DFT results

crystal, space group, method, result
Ca2Cl2O2, "C2/m, #12", r2SCAN+rVV10, hole DOS effective mass 4.4 m0; effective density of states in the valence band at room temperature 2.3e+20 cm^-3; splitting of the top two valence bands 0.25 eV
CuSc5Se8, "F-43m, #216", r2SCAN shifted to the HSE06 gap, "linear absorption coefficient (direct transitions, 589 nm) 1.7 per μm; photovoltaic efficiency limit of a 0.5 μm film from direct optical transitions 21.9 %"
CuCrAsO6, P42nm, r2SCAN+U, electron band mass 1.20 m0
YMgInTe3, Cmcm, r2SCAN+rVV10, electron band mass 0.61 m0
TlMnUS3, Cmcm, r2SCAN, density of states at the Fermi level with spin-orbit coupling 0.20 per eV per atom
Ca5MgAg4, P4/mmm, r2SCAN, "ε″ (interband, 3 eV) 3.6; ε″ (interband, 5 eV) 2.7"
TlCaMnCl6, P-3, r2SCAN+U+rVV10, electron band mass 4.60 m0
CsRaTaS4, P21/m, r2SCAN+rVV10, main component Vzz of the EFG tensor at Ta -9.96 ×10²¹ V/m²; quadrupole asymmetry parameter for tantalum 0.47; abs(CQ) for Ta 763 MHz; maximum tantalum nuclear quadrupole resonance (NQR) frequency 160 MHz